Simulation summary

We ran r2SCAN on La₂Rh₂Ga (space group Cmce) and found that its plasma frequency is 3.15 eV, its rms Fermi velocity is 3.12 ×10⁵ m/s, its resistivity times mean free path is 16.6 ×10⁻¹⁶ Ω m², its lowest plasma frequency is 2.75 eV, its highest plasma frequency is 3.54 eV and its resistivity times mean free path along best axis is 13.6 ×10⁻¹⁶ Ω m².

We ran r2SCAN on Ta₂V₄C₃P₃ (space group C2/c) and found that its plasma frequency is 3.29 eV, its rms Fermi velocity is 3.43 ×10⁵ m/s, its resistivity times mean free path is 16.3 ×10⁻¹⁶ Ω m², its lowest plasma frequency is 3.21 eV, its highest plasma frequency is 3.42 eV and its resistivity times mean free path along best axis is 15.3 ×10⁻¹⁶ Ω m².

When Sc₇Ni₂S₂ (space group Imm2) is calculated with r2SCAN, the plasma frequency is 2.10 eV, the rms Fermi velocity is 2.12 ×10⁵ m/s, the resistivity times mean free path is 25.2 ×10⁻¹⁶ Ω m², the lowest plasma frequency is 0.82 eV, the highest plasma frequency is 3.34 eV and the resistivity times mean free path along best axis is 10.4 ×10⁻¹⁶ Ω m².

We ran r2SCAN on HfTa2Si2 (space group P4/mbm) and found that its plasma frequency is 2.87 eV, its rms Fermi velocity is 4.85 ×10⁵ m/s, its resistivity times mean free path is 30.6 ×10⁻¹⁶ Ω m², its lowest plasma frequency is 2.69 eV, its highest plasma frequency is 3.20 eV and its resistivity times mean free path along best axis is 24.8 ×10⁻¹⁶ Ω m².